Crystal	Space group	Case	Theory	Remark	Result
SrEuCu₂As₂	P3̄m1	same cell size and shape as SrCaCu₂As₂	PBEsol	-	electronic density of states near the Fermi level (within about 0.2 eV) 0.898 states/eV per atom; spin polarization around the Fermi energy 92.87 %; maximum local spin moment 6.766 μB
Mg₂Y₃Sn	P3̄m1	-	HSE06	-	electronic density of states near the Fermi level (within about 0.2 eV) 0.470 states/eV per atom; polycrystalline shear modulus in the Voigt-Reuss-Hill approximation 32.87 GPa; Young's modulus (Voigt–Reuss–Hill average) 81.47 GPa; C11 113.2 GPa; C12 29.55 GPa; C13 14.62 GPa
Pb₂ZnSnTe₄	P4mm	-	TPSS	-	electronic density of states near the Fermi level (within about 0.2 eV) 0.120 states/eV per atom
WMn₂	Fd3̄m	-	HSE06	-	electronic density of states near the Fermi level (within about 0.2 eV) 0.847 states/eV per atom
In₅Al	C2/m	same cell size and shape as In₅Sn	BEEF-vdW	-	electronic density of states near the Fermi level (within about 0.2 eV) 0.461 states/eV per atom
LuAl₂Si₂	P3̄m1	under biaxial strain of +1.6% in the (0001) plane	mBEEF	-	electronic density of states near the Fermi level (within about 0.2 eV) 0.265 states/eV per atom; strain energy per atom 7.367 meV per atom; average in-plane stress (tensile positive) 4.445 GPa
V₂MoTe₆	C2/m	-	rVV10	doubtful	electronic density of states near the Fermi level (within about 0.2 eV) 0.436 states/eV per atom
Sr₃ZnAl₃Si₂	P6̄2m	-	PBEsol+D3(BJ)	doubtful	electronic density of states near the Fermi level (within about 0.2 eV) 0.418 states/eV per atom
Mn₃Co	Pm3̄m	-	r²SCAN+SOC	doubtful: a missing or small moment may come from starting with too little spin, or none	electronic density of states near the Fermi level (within about 0.2 eV) 1.299 states/eV per atom
V5Ni	Cmmm	-	HSE06	-	electronic density of states near the Fermi level (within about 0.2 eV) 0.672 states/eV per atom
Mo₂GaC MAX phase	P6₃/mmc	+2% (0001) biaxial strain, out-of-plane dimension fixed	LDA (VWN)	-	electronic density of states near the Fermi level (within about 0.2 eV) 0.610 states/eV per atom
WMoSn	I4/mmm	under an applied pressure of 4.5 GPa	HSE06	-	electronic density of states near the Fermi level (within about 0.2 eV) 0.216 states/eV per atom
CoPdNi₄	Cmmm	-	HISS	doubtful: the cell isn't fully relaxed	electronic density of states near the Fermi level (within about 0.2 eV) 0.254 states/eV per atom; spin polarization around the Fermi energy -25.04 %; maximum local spin moment 2.046 μB
TaNiSi	F-43m	at 5 GPa	HSE12s	-	electronic density of states near the Fermi level (within about 0.2 eV) 0.496 states/eV per atom; mean magnitude of the group velocity on the Fermi surface 5.255 10⁵ m/s
ZrAuIn	P6₃mc	-	LDA	-	electronic density of states near the Fermi level (within about 0.2 eV) 0.303 states/eV per atom
NbRu₇	Fmm2	-	HSE06	-	electronic density of states near the Fermi level (within about 0.2 eV) 0.706 states/eV per atom
ZrVAl2	P4/mmm	on the lattice of TiVAl2	PBEsol	-	electronic density of states near the Fermi level (within about 0.2 eV) 0.609 states/eV per atom; mean magnitude of the group velocity on the Fermi surface 4.104 10⁵ m/s; Drude plasma energy ħω_p averaged over directions 4.999 eV; ω_p (basal plane) 4.834 eV; intraband plasma frequency ω_p (E ∥ c) 5.313 eV; ρ_0λ averaged over transport directions 10.75 10⁻¹⁶ Ω m²
PtCd₃	Pmmm	-	r²SCAN-L	-	electronic density of states near the Fermi level (within about 0.2 eV) 0.308 states/eV per atom; mean magnitude of the group velocity on the Fermi surface 10.26 10⁵ m/s
CrB-type CaSi	-	ε_[100] = -1%, uniaxial	TPSS	-	electronic density of states near the Fermi level (within about 0.2 eV) 0.467 states/eV per atom; mean magnitude of the group velocity on the Fermi surface 3.835 10⁵ m/s; strain energy per atom 0.738 meV per atom; uniaxial stress (+ tensile, − compressive) -0.857 GPa
InAg	P6₃/mmc	-	r²SCAN	-	electronic density of states near the Fermi level (within about 0.2 eV) 0.416 states/eV per atom; mean magnitude of the group velocity on the Fermi surface 11.00 10⁵ m/s
ZrC	P6/mmm	-	PBEsol	-	electronic density of states near the Fermi level (within about 0.2 eV) 0.472 states/eV per atom; Drude plasma energy ħω_p averaged over directions 4.736 eV; ω_p (basal plane) 4.930 eV; intraband plasma frequency ω_p (E ∥ c) 4.322 eV; ρ_0λ averaged over transport directions 12.18 10⁻¹⁶ Ω m²; in-plane ρλ product 11.55 10⁻¹⁶ Ω m²
YW2B6	P6/mmm	-	OFR2	-	electronic density of states near the Fermi level (within about 0.2 eV) 0.436 states/eV per atom
Hf3V2CN4	P3m1	-	r²SCAN	-	electronic density of states near the Fermi level (within about 0.2 eV) 0.329 states/eV per atom; spin polarization around the Fermi energy 4.77 %; maximum local spin moment 0.528 μB
rock-salt GaTe	-	[001], [110] shear strain component = +6.75%	v2-sregTM	-	electronic density of states near the Fermi level (within about 0.2 eV) 0.425 states/eV per atom; mean magnitude of the group velocity on the Fermi surface 10.38 10⁵ m/s
TaMo	Fd3̄m	-	LDA	-	electronic density of states near the Fermi level (within about 0.2 eV) 0.659 states/eV per atom; mean magnitude of the group velocity on the Fermi surface 7.232 10⁵ m/s
CaNi₃Al₂	P6/mmm	-	vdW-DF3-opt1	doubtful	electronic density of states near the Fermi level (within about 0.2 eV) 0.391 states/eV per atom
TaAg₂Ga₃	P4mm	-	WC	doubtful	electronic density of states near the Fermi level (within about 0.2 eV) 0.432 states/eV per atom
CuO	P4₂/mmc	ε_[001] = +2.4%, uniaxial	SCAN	-	electronic density of states near the Fermi level (within about 0.2 eV) 0.549 states/eV per atom; mean magnitude of the group velocity on the Fermi surface 3.034 10⁵ m/s
Ti2Pt2Ni2InAl	P-4m2	at 6 GPa	vdW-DF3-opt2	-	electronic density of states near the Fermi level (within about 0.2 eV) 0.794 states/eV per atom
Pb₂Hg₂SeTe₃	R3̄m	-	PBEsol	doubtful	electronic density of states near the Fermi level (within about 0.2 eV) 0.258 states/eV per atom
CuSiP₂	I4̄2d	-	r²SCAN	-	electronic density of states near the Fermi level (within about 0.2 eV) 0.542 states/eV per atom
Ti2HfSb	P4/mmm	on the lattice of Ti2NbSb	LDA	-	electronic density of states near the Fermi level (within about 0.2 eV) 1.019 states/eV per atom; mean magnitude of the group velocity on the Fermi surface 2.501 10⁵ m/s